Computed values

An In atom (neighbours O at 2.05, 2.05, 2.12, 2.16 and 2.31 Å; nearest metal Zn at 2.89 Å; 2.26 Å from the defect) at an O vacancy (charge +2; the missing O was bonded to 3 In and 1 Zn; nearest metals In at 2.3 Å, Zn at 2.4 Å, In at 2.7 Å, In at 2.8 Å and In at 3.0 Å) in a-In-Zn-O (cation ratio In:Zn = 2:1) was studied in LAK on r2SCAN geometries (remark: such values missed their lab check, which had only other elements; a learned potential made the glass; includes a lasting rearrangement of the glass), where its quadrupole coupling C_Q of ¹¹⁵In equals -249 MHz and its field-gradient asymmetry η equals 0.51. Within r2SCAN+rVV10, the reaction Hf-N + H2 → Hf-H + H-N of one molecule with one Hf-N bond in non-crystalline Hf$_{2}$Si$_{2}$O$_{5}$N$_{2}$ (at one 2.05 Å bond picked for a low transition state, with the attacked Hf bonded to 4 O and 1 N, and the leaving N to 1 Si and 2 Hf at angles of 99° and 122° to the bond, with the molecule beside it, before it reacts) (remark: a learned potential made the glass) is found to have a distance from the attacked Hf to the leaving N of 2.08 Å, a distance from the attacked Hf to the molecule's attacking H of 2.09 Å, a distance from the molecule's attacking H to the transferred H of 0.77 Å and a distance from the leaving N to the transferred H of 1.99 Å. Within r2SCAN+rVV10//rev-vdW-DF2, the reaction SiHCl$_{3}$* → SiHCl$_{2}$* + Cl* on Si-terminated Mo$_{3}$Si(110) precovered with 3.7 N(CH$_{3}$)$_{2}$ per nm² (1.35 nm² cell) (remark: the same calculation in rev-vdW-DF2 missed its lab check on clean surfaces' barriers; the barrier may be too high, as the path starts above the reactants' lowest state; the search may have missed a lower arrangement of the layer; a lower path may have been missed; DFT didn't follow the whole path) is found to have an activation barrier from the adsorbed reactant of 1.10 eV and an energy of the transition state relative to the gas-phase reactant of 0.72 eV. Within r2SCAN+rVV10, calcium- and silicon-codoped wurtzite GaN, with 16.7% and 16.7% of cation sites occupied, respectively ((0001) film at 0% biaxial strain, one quasi-random Ga32Ca8Si8N48 cell) is found to have an effective coordination number of Ga of 3.8, a mean bond length of Ga of 1.945 Å, an effective coordination number of Ca of 4.0, a mean bond length of Ca of 2.258 Å, an effective coordination number of Si of 3.8 and a mean bond length of Si of 1.774 Å.